DFT results

When a surface S atom (bonded to As and 2 Ga; 0.4 Å below the surface's top heavy atom; one of 4 alike) of GaAs(100)-(2×2), ending in As-S pairs is calculated with r2SCAN+rVV10, the bond length S-As is 2.36 Å and the bond length S-Ga is 2.44 Å.